Pd3CuTe (P21/m)
functional: DFT-r2SCAN
reflectance at a wavelength of 450 nm: 50 %
reflectance at a wavelength of 550 nm: 53 %
reflectance at a wavelength of 633 nm: 57 %
reflectance at a wavelength of 650 nm: 58 %

MoTaTi (No. 8)
functional: DFT-r2SCAN
reflectance at a wavelength of 450 nm: 53 %
reflectance at a wavelength of 550 nm: 53 %
reflectance at a wavelength of 633 nm: 57 %
reflectance at a wavelength of 650 nm: 57 %

B$_6$Ir$_8$Sr$_3$ (No. 69)
functional: DFT-r2SCAN
reflectance at a wavelength of 450 nm: 43 %
reflectance at a wavelength of 550 nm: 47 %
reflectance at a wavelength of 633 nm: 49 %
reflectance at a wavelength of 650 nm: 49 %

AlAuCu$_4$ (No. 12)
functional: DFT-r2SCAN
reflectance at a wavelength of 450 nm: 47 %
reflectance at a wavelength of 550 nm: 63 %
reflectance at a wavelength of 633 nm: 84 %
reflectance at a wavelength of 650 nm: 86 %

Cu$_5$Sn (No. 5)
functional: DFT-r2SCAN
reflectance at a wavelength of 450 nm: 55 %
reflectance at a wavelength of 550 nm: 60 %
reflectance at a wavelength of 633 nm: 76 %
reflectance at a wavelength of 650 nm: 78 %

Al$_2$PdPt$_8$ (No. 12)
functional: DFT-r2SCAN
reflectance at a wavelength of 450 nm: 61 %
reflectance at a wavelength of 550 nm: 66 %
reflectance at a wavelength of 633 nm: 69 %
reflectance at a wavelength of 650 nm: 69 %

FrPbSn (No. 129)
functional: DFT-r2SCAN
reflectance at a wavelength of 450 nm: 43 %
reflectance at a wavelength of 550 nm: 38 %
reflectance at a wavelength of 633 nm: 32 %
reflectance at a wavelength of 650 nm: 33 %

Mn$_4$TaV (No. 216)
functional: DFT-r2SCAN
reflectance at a wavelength of 450 nm: 58 %
reflectance at a wavelength of 550 nm: 58 %
reflectance at a wavelength of 633 nm: 59 %
reflectance at a wavelength of 650 nm: 58 %

Ir$_8$MgSc$_3$ (No. 156)
functional: DFT-r2SCAN
reflectance at a wavelength of 450 nm: 61 %
reflectance at a wavelength of 550 nm: 65 %
reflectance at a wavelength of 633 nm: 63 %
reflectance at a wavelength of 650 nm: 62 %

As$_2$Pd$_7$Y (No. 139)
functional: DFT-r2SCAN
reflectance at a wavelength of 450 nm: 50 %
reflectance at a wavelength of 550 nm: 56 %
reflectance at a wavelength of 633 nm: 55 %
reflectance at a wavelength of 650 nm: 55 %

GaPd$_{14}$Sn (No. 123)
functional: DFT-r2SCAN
reflectance at a wavelength of 450 nm: 59 %
reflectance at a wavelength of 550 nm: 63 %
reflectance at a wavelength of 633 nm: 68 %
reflectance at a wavelength of 650 nm: 68 %

Ca$_4$GaSi$_3$ (No. 25)
functional: DFT-r2SCAN
reflectance at a wavelength of 450 nm: 45 %
reflectance at a wavelength of 550 nm: 40 %
reflectance at a wavelength of 633 nm: 39 %
reflectance at a wavelength of 650 nm: 39 %

MgNi$_7$P$_2$ (No. 139)
functional: DFT-r2SCAN
reflectance at a wavelength of 450 nm: 53 %
reflectance at a wavelength of 550 nm: 58 %
reflectance at a wavelength of 633 nm: 61 %
reflectance at a wavelength of 650 nm: 61 %

MgAl3 (Pm-3m)
functional: DFT-r2SCAN
reflectance at a wavelength of 450 nm: 88 %
reflectance at a wavelength of 550 nm: 87 %
reflectance at a wavelength of 633 nm: 85 %
reflectance at a wavelength of 650 nm: 83 %

ordered W$_{0.5}$Mo$_{0.5}$Si$_2$ (No. 123)
functional: DFT-r2SCAN
reflectance at a wavelength of 450 nm: 52 %
reflectance at a wavelength of 550 nm: 46 %
reflectance at a wavelength of 633 nm: 44 %
reflectance at a wavelength of 650 nm: 44 %

CuMg2GeSe4 (I-42m)
functional: r²SCAN+rVV10
reflectance at a wavelength of 450 nm: 19 %
reflectance at a wavelength of 550 nm: 24 %
reflectance at a wavelength of 633 nm: 20 %
reflectance at a wavelength of 650 nm: 19 %